Computed values

Si3As4 (I-42m)
functional: r2SCAN, static, by perturbation theory
powder-averaged static d: 105.95 pm/V
largest static d for like polarisations: 144.76 pm/V

Mg2ZnSe2S (Cc)
functional: r2SCAN, static, by perturbation theory
powder-averaged static d: 4.83 pm/V
largest static d for like polarisations: 6.90 pm/V